Computed values

| Compound | Symmetry | Functional | Result |
|---|---|---|---|
| Ba2Pt4ZnIn3 | P-4m2, No. 115 | DFT (r2SCAN) | minimum platinum–indium bond distance d_min 2.69 Å; minimum platinum–zinc bond distance d_min 2.69 Å; minimum barium–platinum bond distance d_min 3.50 Å |
| CaRhSi3 | I4mm, No. 107 | DFT (r2SCAN) | minimum rhodium–silicon bond distance d_min 2.36 Å; minimum calcium–silicon bond distance d_min 3.07 Å |
| Sc2Mg2Hf | I4/mmm, No. 139 | DFT (r2SCAN) | nearest-neighbour spacing d(Mg–Mg) 3.10 Å; minimum scandium–hafnium bond distance d_min 3.16 Å |
| Ni3RuPt | P-1 | DFT (r2SCAN) | nearest-neighbour spacing d(Ru–Ru) 2.50 Å; nearest-neighbour spacing d(Ni–Ni) 2.51 Å; minimum nickel–platinum bond distance d_min 2.54 Å |